{"formula": "baddeleyite-type HfO2", "case": "complex formed by fluorine at an interstitial site and carbon at the oxygen position, charge 0, spin 1/2, on the O site with 3 Hf at a mean 2.08 Å, about C1 symmetry, nucleus: Hf with 7 O at 2.09 to 2.27 Å and 1 C at 2.21 Å, 2.21 Å from the atom with the most spin", "xc": "DD-PBE0 on HSE06 geometries", "remark": "a lower, rearranged state exists; the isotropic part lacks core polarization", "¹⁷⁷Hf Fermi contact hyperfine interaction [MHz]": -15.9, "b(¹⁷⁷Hf) in A∥ = a + 2b [MHz]": 0.47}